{"compound": "SnInSb", "space_group": "P63mc", "system": "-2.4% uniaxial strain along [0001]", "method": "PET-OMAD-S (machine-learned potential)", "cell volume per atom [Å3/atom]": 28.8}
{"compound": "Zn4RhSc", "space_group": "F-43m", "system": "+1.2% uniaxial strain along [001]", "method": "BLYP", "total energy per atom referenced to zero strain [meV per atom]": 1.426, "uniaxial stress σ (positive in tension) [GPa]": 2.448}
{"compound": "Co6TaHfSc4", "space_group": "I4/mmm", "method": "HSE06", "net spin moment [μ_B/atom]": 0.27}
{"compound": "Zn2Au8ScHf", "space_group": "P-1", "system": "at 3 GPa", "method": "r²SCAN", "min. optical phonon freq. at Γ (imag. as negative) [1/cm]": 42.02}